formula & case & method & remark & log10 k$_{fwd}$ (k$_{fwd}$ in s⁻¹, adsorbed reactant) at 250 °C \\
\hline
hydroxylated monoclinic HfO2(-111), with 2.3 terminal OH and 2.3 bridging OH per nm² & reaction [C6H6N]* + Ru(EtCp)2 → EtCp* + [C6H6N]Ru(EtCp) (Ru(EtCp)2 = bis(ethylcyclopentadienyl)ruthenium) at a full inhibitor layer of aniline (bound by aniline + OH* → C6H6N* + H2O; 4.6 per nm²), less one molecule per cell,, 1.31 nm² cell, gas at 10 Pa & transition-state theory on ωB97M-V//r²SCAN+rVV10 & not checked against measurements; from a constrained structure, not a true saddle; with estimated vibrations & -49.3 \\
bare Ru(0001) slab & reaction [C5H14NSi]* + Ru(dmpd)2 → dmpd* + [C5H14NSi]Ru(dmpd)* (Ru(dmpd)2 = bis(2,4-dimethylpentadienyl)ruthenium) at a full inhibitor layer of (dimethylamino)trimethylsilane (bound by SiMe3(NMe2) → SiC5H14N* + ½ H2; 1.9 per nm²), 1.57 nm² periodic slab, gas held at 10 Pa & transition-state theory on r²SCAN+rVV10 & not checked against measurements; from a constrained structure, not a true saddle; with estimated vibrations & -22.2 \\
clean TiN(100) & reaction RuCpEt(CO)2 → Ru(C5H5)Et(CO)* + CO* (RuCpEt(CO)2 = dicarbonyl(cyclopentadienyl)(ethyl)ruthenium) at a full inhibitor layer of aniline (bound by aniline → C6H6N* + ½ H2; 4.5 per nm²), less one molecule per cell,, 1.78 nm² periodic slab, gas held at 10 Pa & transition-state theory on optB88-vdW//r²SCAN+rVV10 & not checked against measurements; from a constrained structure, not a true saddle; with estimated vibrations & -7.8 \\
a-SiO$_2$ with an OH site density of 4.1 sites/nm² & reaction O-[C3H9Si]* + Ir(MeCp)(chd) → O-Ir(chd)* + [C3H9Si]MeCp (Ir(MeCp)(chd) = (1,3-cyclohexadiene)(methylcyclopentadienyl)iridium) at a full inhibitor layer of (dimethylamino)trimethylsilane (bound by SiMe3(NMe2) + H* → SiC3H9* + C2H7N; 2.8 per nm²), 1.45 nm² periodic slab, gas held at 10 Pa & transition-state theory on ωB97M-V//r²SCAN+rVV10 & not checked against measurements; from a constrained structure, not a true saddle; one patch of a glass that a learned potential made; the slab has a lower form; with estimated vibrations & -30.1 \\